ZrCd2 [I4/mmm], -3% biaxial strain in the (001) plane by PET-OMAD-S (machine-learned potential) → energy relative to the unstrained cell 6.064 meV/atom, mean in-plane stress, positive in tension -1.925 GPa
hexagonal YAlO3 [P63/mmc], +4.5% biaxial strain in the (11-20) plane by vdW-DF-C09 → energy relative to the unstrained cell 40.74 meV/atom, mean in-plane stress, positive in tension 12.16 GPa
CoZnO2 [P3m1], +1.5% (0001) biaxial strain by PET-OMat-S (machine-learned potential) (remark: not the ground state) → energy relative to the unstrained cell 3.621 meV/atom, mean in-plane stress, positive in tension 2.979 GPa
HfZrNi2Al2 [Amm2], +2% (001) biaxial strain by PET-OMat-S (machine-learned potential) → energy relative to the unstrained cell 8.423 meV/atom, mean in-plane stress, positive in tension 4.120 GPa